Calculated properties

We ran rev-vdW-DF2 on the O-transfer step from adsorbed COOH to the Ru(10$\bar{1}$5) surface, COOH* → COH* + O* and found that its O–C distance in the transition state, breaking bond is 1.91 angstrom, its magnitude of the imaginary frequency at the transition state in the rigid-slab approximation is 432 cm⁻¹, its net Bader charge of the adsorbate at the transition state is -0.88 e and its ZPE(TS) − ZPE(reactant state) is -0.09 eV.